First-principles data

Compound  Symmetry  Theory  Result
In4La5Sn  P4/mmm  DFT-r2SCAN  real part of the relative permittivity at 633 nm -3.2; imaginary part of the dielectric constant at a wavelength of 633 nm 23
Cl6FLi4V  R3m  r²SCAN+U shifted to the HSE06 gap  direct-transition absorption onset at α = 10 × 10⁴ cm⁻¹ 5.14 eV; direct optical absorption coefficient α at λ = 589 nm 0.00 per μm; η_max of an ideal 0.5 μm thick solar cell (direct transitions only) 1.4 %